First-principles data

crystal & system & functional & distance from Rh to O (the 4 nearest O) [Å] & stretching force constant between Rh and O (the 4 nearest O) [eV/Å²] \\
\hline
wurtzite zinc oxide & point defect $\mathrm{Rh_{Zn}}$, charge-neutral, N↑ − N↓ = 3 & DFT (PBEsol) & 2.11 & 5.7 \\